crystal; symmetry; case; experimental value; functional; remark; result
trigonal HfZr2S2Se4; P3m1; As-on-Se substitution (site 3 of 4), 1/16 substitution; -; PBE+D3(BJ); -; ΔE_sub 2.08 eV
monoclinic Si2CGe; Cm; (010) face, 5.2 Å thick film; -; DFT (PBE); -; electronic DOS in a window of about ±0.2 eV centered on the Fermi energy 0.406 states/eV per atom
orthorhombic dimolybdenum carbide; -; (010) face, 6.1 Å thick film; -; DFT (PBE); -; surface energy 3.01 J/m^2
rhombohedral MgHfO3 (magnesium hafnate); R3c; -; -; DFT (r2SCAN); -; atomic volume 11.2 Å³/atom
D019 WIr3; P63/mmc; Mo substituting for W, 1 in 6; -; DFT (PBEsol); -; ΔE_sub 0.03 eV
Ba4I5Cl3; Pm; -; -; DFT-LDA; -; "hole eff. mass (directional harmonic avg.) 0.923 m0; G_Hill 12.57 GPa; Young's modulus (Voigt–Reuss–Hill average) 33.15 GPa; highest zone-center phonon frequency of the computed cell 191.7 cm^-1; VRH Poisson's ratio 0.319; aggregate compressional wave velocity VP 3.033 km s⁻¹"
Hf2Ti3CN4; R-3m; Zr substituting for Hf, 25% Zr; -; DFT (PBEsol); -; electronic DOS in a window of about ±0.4 eV centered on the Fermi energy 0.362 states/eV per atom
1T-PtSe2; P-3m1; sheet, 2 layers; -; LDA+SOC; -; calculated minimum direct energy gap 0.724 eV
tetragonal CuO (cupric oxide); P42/mmc; -; CuO (tenorite, C2/c): formation enthalpy -157.3 kJ/mol (298 K); vdW-DF-cx; doubtful: it includes the strain energy of another functional's geometry; E_f -0.69 eV/atom
tetragonal TiGaAl; I41md; neutral Ti-on-Al antisite defect (next to 2 Al, 6 Ga and 4 Ti), 24-atom host supercell, chemical potentials taken from the elemental phases; -; DFT-LDA; doubtful: it includes the strain energy of another functional's geometry; defect formation energy 0.27 eV
SnSi3; P3m1; -; -; GFN1-xTB (tight binding); -; K0 74 GPa
CrNbSe4; -; 2D slab; -; PW91; -; work function Φ 5.08 eV